Calculated properties

Calculations on Sc4Ga2CN (P-3m1) with mBEEF yield a cell volume per atom of 16.7 Å³/atom.